oxygen vacancy in low-density amorphous InGaZnO4 (5.24 g/cm³), sample #5 (168 atoms), Fermi level at the CBM, relative to ½O2 by HISS (remark: a learned potential made the glass; not checked against measurements; the highest saddle's energy is only estimated; corrected for the glass's own relaxation) => E_form,min + E_mig (long-range), charge +2 5.27 eV